Simulation summary

rev-vdW-DF2 run on CHC_ads → C2_ads + H_ads on silicon-terminated CoSi₂(111) finished: C-H distance in the transition state (breaking bond) = 1.36 Å, magnitude of the transition state's imaginary frequency (rigid slab) = 1010 cm-1, net Bader charge on the adsorbate in the transition state = -1.63 e, zero-point correction to the forward barrier = -0.16 eV
r²SCAN ΔSCF on r²SCAN+rVV10 geometries run on (101) face of alpha-cristobalite SiO₂ carrying 4.9 hydroxyls per square nanometre as single silanols, C atom (in a molecule with no bond to the surface; bonded to 2 H and 2 C; one of 2 alike) of intact adsorbed BuNH2, at a coverage of 0.61/nm² (remark: not checked against measurements) finished: core-level C 1s binding-energy shift (relative to C bonded to 2 H and 2 C in gaseous BuNH2, 1.52 and 1.52 Å from its heavy neighbours) = -0.35 eV, initial-state part of the C 1s shift (relative to C bonded to 2 H and 2 C in gaseous BuNH2, 1.52 and 1.52 Å from its heavy neighbours) = 0.31 eV, final-state (screening) part of the C 1s shift (relative to C bonded to 2 H and 2 C in gaseous BuNH2, 1.52 and 1.52 Å from its heavy neighbours) = -0.66 eV
hybrid DFT (HSE06) run on β-silicon nitride, Cr atom occupying a Si lattice site, charge 0, spin 1, about Cs symmetry, nucleus: N with 2 Si at 1.73 Å and 1 Cr at 1.83 Å, 1.83 Å from the atom with the most spin finished: isotropic ¹⁴N hyperfine coupling a = -5.79 MHz, axial ¹⁴N hyperfine coupling b (A∥ = a + 2b) = -0.57 MHz, quadrupole coupling eQVzz/h of ¹⁴N = -1.59 MHz, field-gradient asymmetry η = 0.14, net spin on the atom (in its Voronoi cell) = 0.011 electrons, net s spin on the atom (in its PAW sphere) = -0.004 electrons
r²SCAN with a full core hole run on a-InGaZnO₄ model prepared by cooling at 270 K/ps, O atom (neighbours Ga at 1.82 Å (which has 4 O), In at 2.02 Å (6 O), Zn at 2.06 Å (5 O)), quenched sample no. 3, free of defects, convolved with a 1 eV broadening function, energies calibrated on the observed peak of ZnO (remark: such values missed their lab check; a learned potential made the glass) finished: onset of the O K-edge absorption (where the cross-section reaches 0.25 Mb) = 531.76 eV, centroid of the O K-edge absorption (over 528 to 548 eV) = 538.54 eV, peak energy of the O K-edge absorption (1st of 4 peaks) = 533.2 eV, peak energy of the O K-edge absorption (2nd of 4 peaks) = 535.1 eV, peak energy of the O K-edge absorption (3rd of 4 peaks) = 539.7 eV, peak energy of the O K-edge absorption (4th of 4 peaks) = 545.5 eV
r²SCAN ΔSCF run on a-In-Zn-O (cation ratio In:Zn = 1:3), In atom (with a share of the trapped electrons; neighbours O at 2.11, 2.14 and 2.15 Å; nearest metal Zn at 2.59 Å; 2.41 Å from the defect) at interstitial H (charge -1; as a hydroxyl; nearest metals In at 2.4 Å, Zn at 2.5 Å, Zn at 2.6 Å, Zn at 2.8 Å and Zn at 2.9 Å) (remark: not checked against measurements; a learned potential made the glass; it may ionize in a larger cell; metals trap two of the electrons, and in HSE06 such forms are almost never as stable as charge +1; includes a lasting rearrangement of the glass; without the cell's charged background, about 0.2 eV higher per unit of positive charge) finished: core-level In 3d binding-energy shift (relative to its element's mean in the defect-free film) = -0.54 eV
rev-vdW-DF2//r²SCAN+rVV10 run on bulk NiCl2 (R-3m), etch reaction NiCl2(s) + C2H6(g) → NiCl(C2H5)(g) + HCl(g) (remark: only r2SCAN+rVV10 has a lab check's verdict; another spin state is close in energy) finished: overall reaction energy per atom removed = 3.10 eV
r²SCAN ΔSCF on r²SCAN+rVV10 geometries run on clean NiAl(110) surface, C atom (bonded to H, 2 C and Co; one of 5 alike) of intact adsorbed CoCp(CO)2, at a coverage of 1.08/nm² (remark: not checked against measurements) finished: core-level C 1s binding-energy shift (relative to C bonded to H, 2 C and Co in gaseous CoCp(CO)2, after adding the adsorbate-free surface's work function) = -1.68 eV, initial-state part of the C 1s shift (relative to C bonded to H, 2 C and Co in gaseous CoCp(CO)2, after adding the adsorbate-free surface's work function) = 0.76 eV, final-state (screening) part of the C 1s shift (relative to C bonded to H, 2 C and Co in gaseous CoCp(CO)2, after adding the adsorbate-free surface's work function) = -2.44 eV
transition-state theory on rev-vdW-DF2//r²SCAN+rVV10 run on amorphous Ta₂O₅ surface bearing 4.7 OH groups per nm², tetrakis(dimethylamido)hafnium adsorbed on a full inhibitor layer of ethanol (bound by EtOH + OH* → C2H5O* + H2O; 4.7 per nm²), cell footprint 1.27 nm², gas pressure set to 10 Pa (remark: not checked against measurements; one patch of a glass that a learned potential made; the slab has a lower form; with estimated vibrations) finished: log10 of the equilibrium fractional coverage by the intact molecule, ignoring reactions (250 °C) = -12.8
rev-vdW-DF2 run on RhCl adsorbed on Rh(111) with a precoverage of 6.0 CO nm⁻², surface cell area 1.01 nm² (remark: this method missed its lab check on clean surfaces) finished: formation energy (against Rh(s), HCl(g) and H2(g)) = 0.13 eV, change in adsorption energy from the clean surface (positive if weaker) = -0.10 eV
r²SCAN+rVV10 run on one Sc atom on free-standing monolayer 1T-PtSe2 with one Se vacancy in the upper face, at the transition state for passing through finished: deformation energy of the sheet = 3.51 eV
harmonic transition-state theory on r²SCAN+rVV10//rev-vdW-DF2 run on the reaction HCOO* → HCO* + O* on Ir(111) (remark: the same calculation in rev-vdW-DF2 missed its lab check on barriers) finished: log10 of the forward rate constant in s⁻¹ (200 °C) = -2.3, log10 of the forward rate constant in s⁻¹ (300 °C) = 0.3, log10 of the forward rate constant in s⁻¹ (400 °C) = 2.2, log10 of the backward rate constant in s⁻¹ (300 °C, per site at unit coverages) = 4.2
transition-state theory on r²SCAN+rVV10 (no better than guessing on published processes) run on W native oxide (a-WO₃ model, OH coverage 4.1 nm⁻²) versus a-SiO₂ (OH coverage 4.1 nm⁻²), initial uptake of dichlorobis(cyclopentadienyl)hafnium with no inhibitor, at 10 Pa precursor (remark: this method missed its lab check on sticking probabilities; first steps on ideal surfaces, not a film's selectivity; one patch of a glass that a learned potential made; the limits are for a further step that takes 1 s or no time; the reference surface relaxed to a lower form; the slab has a lower form; this approach missed its lab check on selectivity; uptake on SiO2 may be too low; uptake on oxidised W may be too low) finished: lower limit of log10 of the uptake rate on oxidised W over that on SiO2 (150 °C) = -1.4, lower limit of log10 of the uptake rate on oxidised W over that on SiO2 (250 °C) = 0.7, lower limit of log10 of the uptake rate on oxidised W over that on SiO2 (350 °C) = 0.8, upper limit of log10 of the uptake rate on oxidised W over that on SiO2 (150 °C) = 2.0, upper limit of log10 of the uptake rate on oxidised W over that on SiO2 (250 °C) = 2.7, upper limit of log10 of the uptake rate on oxidised W over that on SiO2 (350 °C) = 2.6
PBE0-D3(BJ)/SMD//B3LYP-D4 run on Ge–Si bond oxidation in Ge(GeH₃)(SiH₃)(OH)-SiH₃ (SiGe cluster model) by aqueous H₂O₂, 3 more waters included explicitly, 1 mol dm⁻³ etchant, oxidation proceeds stepwise (remark: this method missed its lab check) finished: Gibbs energy of the reactant complex relative to the separated reactants (25 °C) = 17.0 kJ/mol, Gibbs energy of the first transition state relative to the separated reactants (Si-O forms and 2 H transfers, 25 °C) = 78.5 kJ/mol, Gibbs energy of the first intermediate relative to the separated reactants (with the bond whole, 25 °C) = 51.0 kJ/mol, Gibbs energy of the second intermediate relative to the separated reactants (with the bond broken and nothing in its place, 25 °C) = 54.6 kJ/mol, Gibbs energy of the third transition state relative to the separated reactants (Ge-O forms and O-O breaks, 25 °C) = 78.9 kJ/mol, Gibbs energy of the product complex relative to the separated reactants (25 °C) = -408.6 kJ/mol
DFT (r2SCAN) run on bixbyite In2O3 (Ia-3), Al on In's site, S6-symmetric In site, charge +2 finished: displacement of Al from the lattice site = 0.24 Å
r²SCAN+rVV10 run on unsupported (111) nanosheet comprising 5 cationic layers of orthorhombic Pbcn-Hf₀.₅Zr₀.₅O₂, layered order with alternate Hf and Zr planes, 4.9 × 5.7 × 5.2 Å reference cell for indices, +1.5% biaxial lattice strain, no surface passivation (remark: not checked against measurements) finished: mean bond length of O bound to 2 cations (at the face with the higher vacuum level) = 1.98 Å, mean Bader charge of O bound to 2 cations (at the face with the higher vacuum level) = -1.26 e, mean bond length of O bound to 3 cations (at the face with the higher vacuum level) = 2.15 Å, mean Bader charge of O bound to 3 cations (at the face with the higher vacuum level) = -1.36 e
DFT (r2SCAN) run on amorphous indium gallium zinc oxide with an atomic ratio of In:Ga:Zn = 3:2:1, In atom (bonded to 5 O; 3.52 Å from the defect) at an O vacancy holding one H (charge +1; as H on metal; the missing O was bonded to 2 In and 2 Ga; nearest metals Ga at 2.1 Å, In at 2.2 Å, In at 2.2 Å, Ga at 2.4 Å and In at 3.5 Å) (remark: not checked against measurements; a learned potential made the glass; without the cell's charged background, about 0.2 eV higher per unit of positive charge; with the core hole its sign may differ) finished: initial-state In 1s binding-energy shift (relative to its element's mean in the defect-free film) = 0.38 eV, initial-state In 1s binding-energy shift (relative to the same atom without the defect) = 0.08 eV